Simulation summary

the gas-phase dissociative electron attachment e⁻ + BCl2(dmae) → BCl2 + dmae⁻, dmae: 2-dimethylaminoethoxo by PBE0-D3(BJ)//ωB97X-D3(BJ) (remark: not checked against measurements) → thermochemical threshold energy at 0 K 4.49 eV
gas-phase ion-pair formation e⁻ + W(O)Me → WO⁺ + CH3⁻ + e⁻ by CCSD(T)//ωB97X-D3(BJ) (remark: not checked against measurements) → thermochemical threshold energy at 0 K 10.44 eV
reaction WO2H2(g) + e⁻ → W(O)H2(g) + O⁻(g) by B2GP-PLYP-D3(BJ)//ωB97X-D3(BJ) (remark: not checked against measurements) → thermochemical threshold energy at 0 K 6.33 eV
the gas-phase dissociative electron attachment e⁻ + CCl3O → COCl2 + Cl⁻, parent molecule: trichloromethoxy radical by ωB97M-V//ωB97X-D3(BJ) (remark: not checked against measurements) → thermochemical threshold energy at 0 K -4.22 eV